formula  symmetry  system  method  result
Zn5Ti3  Pmmm, orthorhombic  -  PET-OMat-S (machine-learned potential)  wavenumber of the lowest-lying optical phonon at the Brillouin zone centre (negative if imaginary) 96.00 cm^-1
Ni2ScSi3  I4/mmm, tetragonal  -  GGA-PBEsol  cell volume per atom 13.9 Å^3/atom
ordered NbPtSe2.5Te1.5  P3m1, trigonal  -  r²SCAN+D3(BJ)  theoretical E_g 0.00 eV
In3PAs2  P4/mmm, tetragonal  -  HSE  E_form 0.26 eV/atom
Ni2YO6  P-31m, trigonal  -  r²SCAN  E_form -1.62 eV/atom
Ta6CrOsRu4  Immm  on the lattice of V6CrOsRu4  GGA-PBEsol  DOS within ~0.4 eV of E_F 0.685 states/eV per atom
Fe4YBaP4  P4/mmm, tetragonal  at 3 GPa  HSE  cell volume per atom 15.1 Å^3/atom
SnAuBa  P63/mmc, hexagonal  -  SG4  DOS within ~0.2 eV of E_F 1.102 states/eV per atom; energy relative to the P-6m2 phase 28.28 meV atom⁻¹